Computed values

r²SCAN+D3(BJ) run on Ta2W2O11 (R-3m) (remark: doubtful) finished: harmonic mean of the directional hole effective masses = 2.261 m₀